Simulation summary

formula & functional & remark & 0 K thermochemical threshold energy [eV] \\
\hline
gas-phase electron-impact dissociative ionization e + ReO$_2$H → Re(O)H⁺ + O + 2e & CCSD(T)//ωB97X-D3(BJ) & not checked against measurements; a ground state's spin is unsure & 15.25 \\